r2SCAN predicts that the calcium magnesium aluminum phosphide Ca2Mg7Al3P9 in P63 has a cell volume per atom of 21.1 Å³ per atom.

r2SCAN+rVV10 gives B4CN4 in Cm a modulus of rigidity of 103 GPa and a modulus of elasticity of 251 GPa.

r2SCAN predicts that the indium titanium nitride InTi3N5 in P-1 has a formation energy of -1.26 eV per atom.

r2SCAN gives CuMgAuO2 in Pmm2 (remark: the magnetic order is undecided) a total magnetic moment per atom of 0.01 μB per atom.

r2SCAN+rVV10 gives Hf2O3Se in R-3m a density ρ of 9.03 g/cm3, an E_hull (compound itself excluded from the hull) of 289 meV per atom and an energy of cohesion of 7.10 eV per atom.

r2SCAN gives YGeRuO6 in P-31c a cell volume per atom of 11.9 Å³ per atom.

r2SCAN+rVV10 gives HgAlSiSb3 in C2221 a theoretical minimum direct band gap of 0.59 eV.

r2SCAN+U predicts that the rhodium molybdenum oxide RhMo3O12 in P1 has a total magnetic moment per atom of 0.00 μB per atom.

r2SCAN predicts that the vanadium oxide V13O16 in C2 has a cell volume per atom of 10.2 Å³ per atom.

r2SCAN predicts that Ge3WN6 in P3m1 has a density ρ of 6.82 g/cm3, an E_hull (compound itself excluded from the hull) of 5 meV per atom and an energy of cohesion of 5.08 eV per atom.

r2SCAN predicts that palmierite-type Sr3V2O8 has a density ρ of 4.48 g/cm3, an E_hull (compound itself excluded from the hull) of -90 meV per atom and an energy of cohesion of 6.01 eV per atom.

r2SCAN predicts that intermetallic Re2Ru3Os2Ir5 in Amm2 has an incompressibility of 387 GPa.

r2SCAN gives the gadolinium oxide Gd4O5 in P42mc a formation energy of -3.37 eV per atom.

r2SCAN predicts that the niobium vanadium oxide Nb13V2O15 in P4/mmm has a total magnetic moment per atom of 0.00 μB per atom.

HSE06 gives Zr2GeN4 in Pnma a theoretical bandgap of 2.84 eV.

r2SCAN+U predicts that Ni3InIO8 in P-1 has a formation energy of -0.81 eV per atom.